First-principles data

rhombohedral Bi2KSbO6 (R3, #146) by DFT-HSE06 → computed minimum direct band gap 4.03 eV, computed band gap with SOC 3.07 eV, computed spin-orbit-corrected direct band-gap energy 3.26 eV
tetragonal Co-Pt compound CoPt3 (I4/mmm, #139) by DFT-r2SCAN → bulk modulus 243 GPa